crystal; functional; remark; point-defect segregation energy from bulk WSi2 (negative if exothermic) [eV]
diffusion of the pair of substitutional P and a vacancy on Si sites along the (114)[1-10] symmetric tilt grain boundary in C11b WSi2; GGA-PBEsol; not checked against measurements; -1.73